First-principles data

- 4H-silicon carbide, gold in an interstitial position: r2SCAN with HSE06 band edges (remark: a lower state may be missing) lowest thermodynamically stable charge state -1 e
- cuprite (cuprous oxide), carbon dopant on an oxygen site: HSE06 lowest thermodynamically stable charge state -2 e